DFT results

Formula & Symmetry & Functional & Permittivity at 633 nm (ε1) & Permittivity at 633 nm (ε2) \\
\hline
Ta4NbIn & C2/m & r2SCAN & 0.15 & 26 \\
ZrNbNiSi2 & C2/m & r2SCAN & 6.2 & 19 \\